DFT results

We ran rev-vdW-DF2 on the cyclo[C(CH3)(SiH3)CHCHCHCH] ring adsorbed on Si-terminated PtSi(011) (b < a < c setting) (remark: this method missed its lab check) and found that its binding energy to the surface (negative if bound) is -1.81 eV and its formation energy relative to CH4(g), SiH4(g) and H2(g) is 4.80 eV. When Cs7O (space group P-6m2) (r2SCAN lattice parameters and atomic positions) is calculated with HSE06 + Boltzmann transport with a constant mean free path (remark: the same calculation in r2SCAN missed its lab check), the ordinary Hall coefficient R_0 at 295 K in a weak field parallel to a (negative for electron-like carriers) is -14.0 ×10⁻¹⁰ m³/C, the ordinary weak-field Hall coefficient at 295 K with the field along the c axis (negative for electron-like carriers) is -7.76 ×10⁻¹⁰ m³/C and the directionally averaged low-field Hall coefficient R_0 at T = 295 K is -11.9 ×10⁻¹⁰ m³/C. We ran rev-vdW-DF2 on Ta((CH3)3CN) on the Si-terminated TaSi2(10-12) surface (remark: this method missed its lab check) and found that its E_form using solid Ta and CH4, NH3 and H2 gases as references is 1.77 eV. When (Be + Ta)-doped rutile TiO2 (16-f.u. cell, Ti sites substituted with 1 Be and 2 Ta) (minimum-energy arrangement among those tried, cell and ions relaxed to zero stress, Cm, a ≤ b along the undistorted rutile axes, single-domain state, fixed cell, 0 K) is calculated with PBEsol (remark: the same calculation in r2SCAN+rVV10 missed its lab check; the rutile cell is partly reconstructed; the rutile cell can't hold a distortion that may lower it; the cell is polar, so this may be a frozen ferroelectric's response; undoped rutile TiO2 comes out much too soft), the large-signal permittivity along c over ±1 MV/cm is 210, the induced polarization along c at 1 MV/cm is 18.53 μC/cm2 and the W_st (1 MV/cm, E ∥ c) is 8.15 J/cm³. We ran r2SCAN+rVV10//rev-vdW-DF2 on the elementary step CH3CHCH2N(CH3)CH3* + * → CH3N(CH3)CH2CHCH2* + H* on θ-CuAl2(001) with Al termination (remark: not checked against measurements) and found that its reaction energy for separately adsorbed reactants and products is 0.53 eV. We ran r2SCAN on wurtzite ZnO with Sr on 16.7% of the cation sites (stress-free, one quasi-random Zn40Sr8O48 cell) (remark: the same calculation in HSE06 missed its lab check) and found that its calculated bandgap (counting any defect levels) is 1.61 eV. When the CoHF + F⁺ + 2e⁻ channel in the electron ionization of gas-phase CoHF2 is calculated with r2SCAN-D4//ωB97X-D3(BJ) (remark: not checked against measurements), the thermochemical threshold E_th(0 K) is 21.73 eV. When Pd_Ga in GaAs (in the q = -1 charge state) is calculated with r2SCAN + T-matrix (remark: not checked against measurements; the defect's scattering is probably a little low; a weak resonance can come from the cell's size; rough, as its electronic state depends on the k-points; rough, as an atom is too loosely held to be harmonic; sensitive to a small gap between the defect's levels), the resonant frequency of phonon–defect scattering is 1.0 THz. When O interstitial defect near the interface between SiO2 and the underlying Si3N4 (z = 5.5 Å into a-SiO2 (z = 0 at interface 1), nearest bonded atoms 2 Si at q = 0 and 2 Si at q = -2) is calculated with HSE06 (remark: one site in one model; a metastable level; the defect moves or rebonds away from this site; this method missed its lab check; includes rebonding), the mass-weighted distortion ΔQ (0/-1) is 18.0 amu^½ Å. When an O vacancy (charge 0; 1.7 Å into the amorphous ZrO2 from the interface; nearest its centre are Al at 1.6 Å, Zr at 2.2 Å and Zr at 2.2 Å) in a stack of amorphous ZrO2/amorphous Al2O3 heterostructure is calculated with PBEsol on HSE06 geometries (remark: atoms' shifts narrowly missed their lab check; one small model of the interface), the initial-state contribution to the defect-induced Zr 3d binding-energy shift of an atom 3.6 Å from the defect's center is -0.32 eV and the initial-state contribution to the defect-induced O 1s binding-energy shift of an atom 3.7 Å from the defect's center is 0.03 eV. We ran LDA on rutile-structured TiO2 ((110)-oriented film under -2% biaxial strain, space group Imma) (remark: not checked against measurements) and found that its ΔE_strain relative to the unstrained structure is 50.5 meV per formula unit and its mean in-plane stress (positive for tension) is -13.7 GPa. When the Al(CH3)3F* fragmentation step giving Al(CH3)2F* + CH3* on an Rh(111) slab is calculated with optB88-vdW//rev-vdW-DF2 (remark: the same calculation in rev-vdW-DF2 missed its lab check; a bond is so stretched that an adsorbate may be little more than its pieces; a pose with a barely broken bond is lower; the path may not begin at the reactant's pose; DFT didn't follow the whole path), the intrinsic activation energy of the surface step, from the adsorbed reactant is 0.20 eV. When Mo on Zr's site in free-standing monolayer 1T-ZrS2 is calculated with r2SCAN+rVV10 + spin-orbit coupling (remark: such values missed their lab check), the charge-state transition level (+/2+) referenced to the VBM is -0.06 eV, the charge-state transition level (+/2+) under the CBM is 1.56 eV, the vacuum-aligned ε(+2/+1) is -6.82 eV, the charge-state transition level (0/+) referenced to the VBM is 0.29 eV, the charge-state transition level (0/+) under the CBM is 1.20 eV and the vacuum-aligned ε(+1/0) is -6.47 eV. When aqueous [Mn(OH)2(H2O)3] (distorted trigonal bipyramidal, sextet) is calculated with B3LYP-D4/C-PCM with no outer waters, the highest ν_harm is 3836 cm-1. We ran r2SCAN+rVV10 on wurtzite AlN ((0001) film at +1% biaxial strain) and found that its mean basal-plane Born effective charge of Al (⊥ c) is 2.53 e, its mean Z*_∥(Al), parallel to c is 2.70 e, its mean basal-plane Born effective charge of N (⊥ c) is -2.53 e and its mean Z*_∥(N), parallel to c is -2.70 e. We ran r2SCAN on V_O in monoclinic HfO2 (space group P2_1/c) (oxygen site having 3 hafnium neighbours, mean distance 2.08 Å, excess of spin-up over spin-down worth 0 μB at charge +2 and 1 μB at charge +1) (remark: this method missed its lab check) and found that its charge-state transition level (+/2+) referenced to the VBM is 2.85 eV and its charge-state transition level (+/2+) under the CBM is 1.74 eV.